DFT results

r²SCAN+D3(BJ) gives hexagonal Sb2Te in P-3m1 (+3% biaxial strain in the (0001) plane) a lowest optical phonon frequency at Γ (imaginary shown as negative) of 24.54 cm⁻¹.

rVV10 gives GeZr2S3Se3 in P3m1 a lowest optical phonon frequency at Γ (imaginary shown as negative) of 21.32 cm⁻¹.

PBEsol gives Cd2Si2PSbAs2 in No. 5 (+2% uniaxial deformation along [010]) a lowest optical phonon frequency at Γ (imaginary shown as negative) of 44.72 cm⁻¹.

PBEsol predicts that TlHF2 in R-3m has a lowest optical phonon frequency at Γ (imaginary shown as negative) of 75.85 cm⁻¹, an average electronic part of the relative permittivity of 2.465, an isotropically averaged refractive index n(λ → ∞) of 1.570 and a signed birefringence (nε − nω) of -0.032.

HSE06 predicts that CaMgPH in No. 166 (biaxially strained by +2% in the (11-20) plane) has a lowest optical phonon frequency at Γ (imaginary shown as negative) of 113.5 cm⁻¹.

HSE06 predicts that VMn2 in No. 139 has a lowest optical phonon frequency at Γ (imaginary shown as negative) of 173.6 cm⁻¹.

PBEsol predicts that Al4SbAsBi2 in I-4 (on the lattice of Ga4SbAsBi2) has a lowest optical phonon frequency at Γ (imaginary shown as negative) of 47.75 cm⁻¹.

PBEsol gives LiClF2 in No. 166 a lowest optical phonon frequency at Γ (imaginary shown as negative) of 125.0 cm⁻¹, an average electronic part of the relative permittivity of 2.671, an isotropically averaged refractive index n(λ → ∞) of 1.634 and a signed birefringence (nε − nω) of 0.423.

HSE06+D3 predicts that SeO2 in Pmc21 (+2% uniaxial strain along [010]) has a lowest optical phonon frequency at Γ (imaginary shown as negative) of 34.13 cm⁻¹.

PBEsol predicts that HfNb5 in Cmmm has a lowest optical phonon frequency at Γ (imaginary shown as negative) of 92.98 cm⁻¹.

PBEsol predicts that ScCdNi4 in No. 216 (uniaxial [001] strain of +2%, laterally clamped) has a lowest optical phonon frequency at Γ (imaginary shown as negative) of 127.6 cm⁻¹.

r²SCAN predicts that Ba2IrNiO6 in No. 225 has a lowest optical phonon frequency at Γ (imaginary shown as negative) of 125.2 cm⁻¹.

HSE06 gives La2AgIn3 in No. 156 a lowest optical phonon frequency at Γ (imaginary shown as negative) of 73.89 cm⁻¹.

r²SCAN predicts that LaGa3Al in No. 107 has a lowest optical phonon frequency at Γ (imaginary shown as negative) of 68.22 cm⁻¹.

r²SCAN predicts that KTl2NbSe4 in I-42m has a lowest optical phonon frequency at Γ (imaginary shown as negative) of 29.19 cm⁻¹, an average electronic part of the relative permittivity of 6.196, an isotropically averaged refractive index n(λ → ∞) of 2.489 and a signed birefringence (nε − nω) of -0.352.

PBEsol predicts that InGa2AlO6 in No. 148 (biaxially strained by +1.5% in the (0001) plane) has a lowest optical phonon frequency at Γ (imaginary shown as negative) of 113.7 cm⁻¹, an average electronic part of the relative permittivity of 4.195, an isotropically averaged refractive index n(λ → ∞) of 2.048 and a signed birefringence (nε − nω) of -0.187.